Computed values

PBE gives NiCu2 (space group Immm) a lattice constant a of 2.532 Å, a lattice constant b of 3.593 Å, a lattice constant c of 7.611 Å, a density of 8.911 g/cm³, a mean distance to the nearest neighbour of 2.522 Å and a shortest distance between two atoms of 2.517 Å.